Calculated properties

At the PBEsol level, sodium thallium manganese hydride (NaTlMnH₆) [No. 216] (remark: not the ground state) shows a cell volume per atom of 12 Å³ per atom. At the PBEsol+U level, scandium chromium germanide (ScCr₂Ge₂) [No. 139] shows a cell volume per atom of 16 Å³ per atom. At the SOGGA level, magnesium cadmium selenide (MgCdSe₂) [No. 38] (-0.5% (100) biaxial strain) shows a cell volume per atom of 28 Å³ per atom. At the r2SCAN level, zinc oxide (ZnO₂) [No. 136] shows a cell volume per atom of 10 Å³ per atom.